| crystal | case | method | remark | result |
|---|---|---|---|---|
| bare (0001) face of beta-Si$_{3}$N$_{4}$ | C atom (bonded to 3 H and N; C-N 1.47 Å; one of 9 alike) of intact adsorbed Ta(NMe2)5, surface coverage 0.67 nm⁻² | r²SCAN+rVV10 | the surface is metastable, as it has a lower form; at best metastable, as a reacted form is lower | smallest bond length d(C–H) 1.08 angstrom; longest C–H bond length 1.10 angstrom; height along the surface normal, measured from the adsorbate-free slab's topmost heavy atom 5.0 angstrom |
| bare Ru(0001) slab | C atom (bonded to 3 H and B, and to Ru of the surface; one of 3 alike) of intact adsorbed BMe3, surface coverage 0.99 nm⁻² | r²SCAN+rVV10 | - | smallest bond length d(C–H) 1.09 angstrom; longest C–H bond length 1.16 angstrom; bonded C–B distance 1.62 angstrom; distance from adsorbate C to the bonded surface Ru atom 2.38 angstrom; height along the surface normal, measured from the adsorbate-free slab's topmost heavy atom 2.4 angstrom |
| pristine GaN(10$\bar{1}$0) | C atom (bonded to 3 H and Al; one of 2 alike) of intact adsorbed AlMe2(OiPr), surface coverage 1.01 nm⁻² | r²SCAN+rVV10 | at best metastable, as a reacted form is lower | smallest bond length d(C–H) 1.09 angstrom; longest C–H bond length 1.10 angstrom; bonded C–Al distance 1.97 angstrom; height along the surface normal, measured from the adsorbate-free slab's topmost heavy atom 2.9 angstrom |
| hydroxylated ($\bar{1}$11) face of monoclinic-phase HfO$_{2}$ bearing 2.3 terminal and 2.3 bridging OH groups per square nanometer | C atom (bonded to 3 H and B; one of 2 alike) of intact adsorbed BMe3, surface coverage 0.76 nm⁻² | r²SCAN+rVV10 | - | smallest bond length d(C–H) 1.09 angstrom; longest C–H bond length 1.10 angstrom; bonded C–B distance 1.61 angstrom; height along the surface normal, measured from the adsorbate-free slab's topmost heavy atom 2.4 angstrom |